DFT results

Crystal & Space group & Method & Mean atomic volume [Å3/atom] \\
\hline
WGa & I4/mmm & r2SCAN & 19 \\
Y$_2$MnTe$_4$ & Fd$\bar{3}$m, cubic & r2SCAN+rVV10 & 34 \\
ZnAl$_2$Si$_2$ & Pmma, orthorhombic & r2SCAN & 17 \\
VWN$_3$ & Cmcm, orthorhombic & r2SCAN & 10 \\
MgMnIr & P4/nmm, tetragonal & r2SCAN & 15 \\
CrO(PO$_4$) & P4$_2$/mbc, tetragonal & r2SCAN+U & 12 \\
Ba$_2$Sc$_2$Se$_5$ & Cmc2$_1$, orthorhombic & r2SCAN & 29 \\
CdMn$_2$WO$_6$ & R3, rhombohedral & r2SCAN+U+rVV10 & 12 \\